Calculated properties

amorphous-phase InGaZnO$_{4}$, In atom (neighbours O at 2.06, 2.12, 2.15, 2.20 and 2.31 Å; nearest metal In at 3.27 Å; 4.99 Å from the defect) at an O vacancy (charge +1; the missing O was bonded to 1 In and 3 Zn; nearest metals Zn at 1.9 Å, Zn at 2.0 Å, In at 2.2 Å, Zn at 2.4 Å and Ga at 3.4 Å) | LAK on r2SCAN geometries (remark: a learned potential made the glass; it may ionize in a larger cell; this form is never the stable one in HSE06) | atomic s spin population ρ$_{s}$ in the PAW sphere: 0.007 electrons | l = 1 projected spin population in the atom's PAW augmentation sphere: 0.001 electrons | d spin density integrated over the atom's PAW sphere: 0.000 electrons
gaseous RhH(EtCp)(SiH3) | ωB97X-D3(BJ) | dipole moment μ: 1.60 D
GaN, F on the N site next to B on the Ga site (F$_{N}$–B$_{Ga}$), charge 0, C3v symmetry, atom: the defect's F, with 1 B, 3 N and 3 Ga as neighbours | r²SCAN | highest single-atom vibrational wavenumber with all other atoms frozen: 580 cm-1 | Einstein wavenumber along the intermediate principal axis (all other atoms fixed): 263 cm-1 | ν̃_E (softest axis, all other atoms fixed): 259 cm-1
*Si$_{2}$Cl$_{6}$ → *SiCl$_{2}$SiCl$_{3}$ + *Cl on TaSi$_{2}$(10$\bar{1}$2) (Si-terminated) | RPBE//rev-vdW-DF2 (remark: not checked against measurements) | ΔE of reaction with adsorbates at infinite separation: -0.65 eV
dissociation of adsorbed COOH into adsorbed COH and O on Mo(110) | r2SCAN+rVV10//rev-vdW-DF2 (remark: the same calculation in rev-vdW-DF2 missed its lab check) | activation energy (E$_{a}$) relative to the adsorbed reactant state: 0.38 eV
product surface of O-H* + MoOCl$_{4}$ → O-MoOCl$_{3}$* + HCl on methylated amorphous SiO$_{2}$ (a model for SiOCH with 2.8 Si-CH$_{3}$ and 1.4 OH per square nanometer), H2 adsorbed, lateral cell area 1.45 nm², under 10 Pa of gas | transition-state theory on r2SCAN+rVV10 (remark: not checked against measurements; one patch of a glass that a learned potential made; the reference surface relaxed to a lower form; the slab may have a lower form) | base-10 logarithm of the equilibrium fractional coverage of the intact adsorbate at 250 °C, without reactions: -7.4
amorphous In-Zn mixed oxide with a molar In-to-Zn ratio of 1:1, O atom (neighbours Zn at 1.92 Å (which has 4 O), Zn at 2.02 Å (4 O), In at 2.13 Å (6 O), Zn at 2.45 Å (5 O); 2.28 Å from the defect) at an O vacancy (charge 0; the missing O was bonded to 1 In and 3 Zn; nearest metals In at 1.5 Å, Zn at 1.7 Å, Zn at 2.4 Å, Zn at 2.4 Å and In at 3.4 Å) | r²SCAN (remark: not checked against measurements; a learned potential made the glass; with the core hole its sign may differ) | O 1s binding energy shift without final-state effects, relative to the O average in the defect-free film: -0.18 eV | initial-state O 1s core-level binding energy shift relative to the same atom in the defect-free structure: 0.46 eV
otherwise H-saturated Si(110) surface, band of the Si-H stretch of SiH bonded to three Si (2 modes per cell) at the reacting site after the step SiH3Cl(g) → SiH3* + Cl* (at two bonded surface atoms (bare Si and bare Si)), in-plane cell area of 1.3 nm² | r2SCAN+rVV10 (remark: the product may have lower forms) | average length of the stretching bonds: 1.491 Å | bond-parallel Cartesian force constant k$_{∥}$ between the two bonded atoms: 16.1 eV/Å²
gaseous TiCl(NH3), name: amminechlorotitanium | ωB97M-V//ωB97X-D3(BJ) (remark: a ground state's spin is unsure) | Ti 4s AO contribution to the ionized MO (vertical ionization): 54 % | Ti 3d AO contribution to the ionized MO (vertical ionization): 41 % | r$_{rms}$ of the orbital vacated on vertical ionisation: 1.9 Å
aqueous oxidation of the Si-Si bond of SiH-Si at a corner of a ten-atom cage cut from silicon and capped with H, as on a (111) face (a cluster model of silicon) by H2O2, one-step oxidation, [etchant] = 1 M, 3 extra explicit H2O | ωB97M-V/SMD//B3LYP-D4 (remark: this method missed its lab check; the change with temperature is unreliable) | Gibbs free energy barrier at 80 °C (largest rise from the reactants or any preceding minimum): 131.9 kJ mol⁻¹ | base-10 logarithm of the per-bond Eyring rate in s⁻¹ at 80 °C and an etchant concentration of 1 mol L⁻¹: -6.6
single O$_{2}$ molecule on freestanding monolayer h-BN with a pore formed by removing one N atom and its three neighbors and replacing the 6 edge atoms with O | HSE06-D3(BJ) on r2SCAN+rVV10 geometries (remark: r2SCAN+rVV10 missed its lab check on the few such cases measured) | energy of physisorption (negative if energetically favourable): -0.089 eV
a-InGaZnO (In:Ga:Zn = 1:4:1), O atom (neighbours Ga at 1.81 Å (which has 4 O), Ga at 1.84 Å (4 O), Ga at 2.27 Å (4 O); 2.72 Å from the defect) at an O vacancy holding one H (charge 0; as H on metal; the missing O was bonded to 2 Ga and 1 Zn; nearest metals Ga at 1.8 Å, Ga at 2.0 Å, Zn at 2.1 Å, Ga at 2.9 Å and Ga at 3.6 Å) | HSE06 on r2SCAN geometries (remark: a learned potential made the glass; it may ionize in a larger cell; this form is never the stable one in HSE06) | atomic s spin population ρ$_{s}$ in the PAW sphere: 0.015 electrons | l = 1 projected spin population in the atom's PAW augmentation sphere: 0.032 electrons
CH$_{2}$C(CH)OH(a) → CH$_{2}$COH(a) + CH(a) on the iridium (111) surface | harmonic transition-state theory on optB88-vdW//rev-vdW-DF2 (remark: the same calculation in rev-vdW-DF2 missed its lab check on barriers) | log10 k$_{f}$(200 °C) in s⁻¹: 7.1 | log10 k$_{f}$(300 °C) in s⁻¹: 8.1 | log10 k$_{f}$(400 °C) in s⁻¹: 8.8 | lg(k$_{rev}$/s⁻¹) at 300 °C, site-normalised, unit coverages: 3.4
Al substituting for Ir at the IrAl(110)/Ta-terminated WC-type TaN(0001) coincidence interface, 1 antisite/1.14 nm², 9:16 surface-cell match, twist angle 5.9°, strain in TaN of -0.4% and -4.2% | r²SCAN (remark: this method missed its lab check; an idealized interface, with no sites tried inside the TaN; the host has moments that may be an artifact; the conductor would break within itself first) | Rice–Wang ΔW$_{sep}$ per antisite atom, antisite on the IrAl fracture surface (negative = embrittling): -1.15 eV | ΔW$_{sep}$/A, antisite atom on the IrAl fracture surface: -0.16 J/m2
clean amorphous HfO$_{2}$ with adsorbed HCl, coverage 0.84 per nm², reacted: split into Cl (on Hf) and H (on O), 1 Cl-H bond opened | rev-vdW-DF2//r2SCAN+rVV10 (remark: not checked against measurements; one small patch, and a learned potential made the glass; other products may be lower) | ΔE$_{ads}$, reactive, from the gas phase (exothermic < 0): -2.42 eV
gas-phase ion-pair formation e⁻ + GeMe(vinyl) → Ge(vinyl)⁺ + CH3⁻ + e⁻ | B2GP-PLYP-D3(BJ)//ωB97X-D3(BJ) (remark: not checked against measurements) | thermochemical reaction threshold ΔE(0 K): 9.58 eV